## a free-standing (011) film of 8 cation layers cut from polar orthorhombic (Pca21) ZrO2, polar axis c, with 2 H2O taken up on each face and 1 × (H⁺ taken off on the positive face and H⁺ added on the negative face) per 38 Å² cell
r2SCAN on r2SCAN+rVV10 geometries results
remark: not checked against measurements
E_surf (mean of both faces, relative to the crystal and free H2O at 0 K): 0.3 J/m²
total energy referenced to the bulk monoclinic (P21/c) crystal and isolated H2O molecules at T = 0 K: 125.9 meV per cation
bulk energy difference ΔE, parent phase minus monoclinic (P21/c) phase: 50.0 meV per cation

## isolated AlN(11-20) slab of 10 cation planes built from the P6_3mc wurtzite phase, surface loading of 4 H2O for every 27 Å² of each face
LDA on r2SCAN+rVV10 geometries results
remark: the same calculation in r2SCAN+rVV10 missed its lab check
E_surf (mean of both faces, relative to the crystal and free H2O at 0 K): -2.8 J/m²
ΔE_ads per H2O vs. the bare slab (exothermic if negative): -2.261 eV

## unsupported 6-cation-layer Hf0.5Zr0.5O2 (100) slab cleaved from the monoclinic P21/c phase, alternating Hf and Zr planes, 4 H2O adsorbed per 27 Å² cell on each surface
LDA on r2SCAN+rVV10 geometries results
remark: the same calculation in r2SCAN+rVV10 missed its lab check
E_surf (mean of both faces, relative to the crystal and free H2O at 0 K): -1.7 J/m²
ΔE_ads per H2O vs. the bare slab (exothermic if negative): -1.540 eV

## free-standing β-Ga2O3 (010) slab (C2/m phase) with 10 cation layers, orientation given for a 12.2 × 3.0 × 5.8 Å bulk cell, each surface carrying 3 adsorbed HF per 69 Å²
LDA on r2SCAN+rVV10 geometries results
remark: not checked against measurements
E_surf (mean of both faces, relative to the crystal and free HF at 0 K): 0.1 J/m²
energy relative to the bulk β (C2/m) phase and free HF at 0 K: 28.2 meV per cation
ΔE_ads per HF vs. the bare slab (exothermic if negative): -2.139 eV